Simulation summary

Calculations on an ordered monolayer of the thiol C8H18S (R-SH → RS* + ½ H2, R = octyl) on bare Pd(111) surface (molecules packed at 5.09 per nm², 1 to a cell) with optB88-vdW on rev-vdW-DF2 geometries (remark: not checked against measurements; r2SCAN+rVV10's magnetism here may be an artefact; noisy by about 0.05 eV) yield a work function of the uncoated surface of 5.59 eV.
With rev-vdW-DF2, we obtain for an ordered monolayer of the phosphonic acid C18H39O3P (R-PO(OH)2 → RPO3H* + ½ H2, R = octadecyl) on bare Ti(0001) (3.85 molecules per nm², 2 per cell) (remark: not checked against measurements; r2SCAN+rVV10's magnetism here may be an artefact) a work function of the uncoated surface of 4.58 eV.
Calculations on an ordered monolayer of the thiol C6H6S (R-SH → RS* + ½ H2, R = phenyl) on bare TiC(100) surface (molecules packed at 4.29 per nm², 2 to a cell) with optB88-vdW on rev-vdW-DF2 geometries (remark: not checked against measurements; noisy by about 0.05 eV) yield a work function of the uncoated surface of 4.69 eV.
Calculations on an ordered monolayer of the sulfonic acid C8H18O3S (R-SO3H → RSO3* + H*, R = octyl, H* on a surface anion) on bare RuO₂(110) surface (molecules packed at 2.55 per nm², 1 to a cell) with rev-vdW-DF2 (remark: not checked against measurements; r2SCAN+rVV10's magnetism here may be an artefact) yield a work function of the uncoated surface of 5.68 eV.
With optB88-vdW on rev-vdW-DF2 geometries, we obtain for an ordered monolayer of the phosphonic acid C6H2F5O3P (R-PO(OH)2 → RPO3H* + ½ H2, R = pentafluorophenyl) on bare Ru(0001) surface (molecules packed at 3.97 per nm², 2 to a cell) (remark: not checked against measurements; noisy by about 0.05 eV) a work function of the uncoated surface of 5.32 eV.
With optB88-vdW on rev-vdW-DF2 geometries, we obtain for an ordered monolayer of the phosphonic acid C11H25O3P (R-PO(OH)2 → RPO3H* + ½ H2, R = undecyl) on bare Rh(111) (4.6 molecules per nm², 2 per cell) (remark: not checked against measurements; noisy by about 0.05 eV) a work function of the uncoated surface of 5.47 eV.
With optB88-vdW on rev-vdW-DF2 geometries, we obtain for an ordered monolayer of the phosphonic acid C6H7O3P (R-PO(OH)2 → RPO3H* + ½ H2, R = phenyl) on bare WC(0001), ending in W (molecules packed at 3.9 per nm², 2 to a cell) (remark: not checked against measurements; noisy by about 0.05 eV) a work function of the uncoated surface of 5.10 eV.
Calculations on an ordered monolayer of the thiol C11H22S (R-SH → RS* + ½ H2, R = undec-10-enyl) on bare Ag(111) (3.97 molecules per nm², 2 per cell) with r2SCAN+rVV10 on rev-vdW-DF2 geometries (remark: not checked against measurements) yield a work function of the uncoated surface of 4.55 eV.
Calculations on an ordered monolayer of the phosphonic acid C12H27O3P (R-PO(OH)2 → RPO3H* + ½ H2, R = dodecyl) on adsorbate-free θ-phase TaN(0001) with Ta as the top layer (molecules packed at 3.36 per nm², 1 to a cell) with rev-vdW-DF2 (remark: not checked against measurements) yield a work function of the uncoated surface of 5.26 eV.
With BEEF-vdW on rev-vdW-DF2 geometries, we obtain for an ordered monolayer of the thiol C18H38S (R-SH → RS* + ½ H2, R = octadecyl) on clean (001) surface of tetragonal, β-Mo₂N-structured W₂N (molecules packed at 5.46 per nm², 1 to a cell) (remark: not checked against measurements) a work function of the uncoated surface of 4.18 eV.
With optB88-vdW on rev-vdW-DF2 geometries, we obtain for an ordered monolayer of the thiol C8H18S (R-SH → RS* + ½ H2, R = octyl) on bare Al(111) (4.15 molecules per nm², 2 per cell) (remark: not checked against measurements; noisy by about 0.05 eV) a work function of the uncoated surface of 4.21 eV.
Calculations on an ordered monolayer of the carboxylic acid C5H10O2 (R-COOH → RCOO* + ½ H2, R = butyl) on bare Nb(110) surface (molecules packed at 3.72 per nm², 2 to a cell) with rev-vdW-DF2 (remark: not checked against measurements) yield a work function of the uncoated surface of 4.68 eV.
With rev-vdW-DF2, we obtain for an ordered monolayer of the alkyne C6H10 (R-C≡CH → RCC* + ½ H2, R = butyl) on bare Pt(111) surface (molecules packed at 4.28 per nm², 2 to a cell) (remark: not checked against measurements) a work function of the uncoated surface of 5.99 eV.